Simulation summary

[transition-state theory on r2SCAN+rVV10] amorphous SiO2 with 4.1 OH/nm², dicarbonyl(cyclopentadienyl)cobalt adsorbed on a full inhibitor layer of bis(dimethylamino)dimethylsilane (bound by SiMe2(NMe2)2 + H* → SiC4H12N* + C2H7N; 2.1 per nm²), less one molecule per cell,, lateral cell area 1.45 nm², under 10 Pa of gas (remark: not checked against measurements; one patch of a glass that a learned potential made; the reference layer relaxed to a lower form; the slab has a lower form; with estimated vibrations): log10 of the equilibrium fractional coverage by the intact molecule, ignoring reactions (250 °C) = -7.6
[transition-state theory on optB88-vdW//r2SCAN+rVV10] clean ruthenium (0001) surface, reaction Hf(MeCp)2Me2 → C14H19Hf* + H* (by C-H scission; Hf(MeCp)2Me2 = dimethylbis(methylcyclopentadienyl)hafnium), lateral cell area 1.57 nm², under 10 Pa of gas (remark: r2SCAN+rVV10 missed its lab check on sticking probabilities; a higher saddle may lie on the way; a lower path may exist; the adsorbed molecule has a nearly broken bond; with estimated vibrations): Arrhenius activation energy of the reaction from the adsorbed state (250 °C) = 0.30 eV, log10 of the rate constant of the reaction from the adsorbed state in s⁻¹ (250 °C) = 9.7
[rev-vdW-DF2//r2SCAN+rVV10] clean TiN(100), reaction C5H7N2* + H2 → IMe + H* at a full inhibitor layer of 1,3-dimethylimidazol-2-ylidene (bound by IMe → C5H7N2* + ½ H2; 3.4 per nm²), 1.78 nm² of surface per supercell (remark: r2SCAN+rVV10 missed its lab check on layers' densities and losses): reaction energy (from the separated reactants to the adsorbed products) = 0.18 eV, reaction energy (from the separated reactants to the separated products) = 1.74 eV, desorption energy of the gaseous product = 1.56 eV
[optB88-vdW//r2SCAN+rVV10] OH-covered m-HfO2(-111) (terminal hydroxyls: 2.3 nm⁻², bridging hydroxyls: 2.3 nm⁻²), reaction O-[C3H9Si]* + Ru(EtCp)2 → O-Ru(EtCp)* + [C3H9Si]EtCp (Ru(EtCp)2 = bis(ethylcyclopentadienyl)ruthenium) at a full inhibitor layer of (dimethylamino)trimethylsilane (bound by SiMe3(NMe2) + H* → SiC3H9* + C2H7N; 3.1 per nm²), 1.31 nm² of surface per supercell (remark: not checked against measurements; from a constrained structure, not a true saddle): transition-state energy (relative to the separated reactants) = 5.15 eV
[transition-state theory on rev-vdW-DF2//r2SCAN+rVV10] clean tungsten (110) surface, tris(methylcyclopentadienyl)yttrium adsorbed on a full inhibitor layer of aniline (bound by aniline → C6H6N* + ½ H2; 2.7 per nm²), less one molecule per cell,, lateral cell area 1.48 nm², under 10 Pa of gas (remark: not checked against measurements; with estimated vibrations): log10 of the equilibrium fractional coverage by the intact molecule, ignoring reactions (250 °C) = -1.4
[r2SCAN+rVV10] clean copper (111) surface, reaction [C6H6N]* + Ru(EtCp)(dmpd) → dmpd* + [C6H6N]Ru(EtCp) (Ru(EtCp)(dmpd) = (2,4-dimethylpentadienyl)(ethylcyclopentadienyl)ruthenium) at a full inhibitor layer of aniline (bound by aniline → C6H6N* + ½ H2; 5.4 per nm²), 1.48 nm² of surface per supercell (remark: not checked against measurements; a surface atom is drawn up, over an unknown barrier; from a constrained structure, not a true saddle): transition-state energy (relative to the separated reactants) = 3.67 eV, activation barrier (from the adsorbed state) = 4.19 eV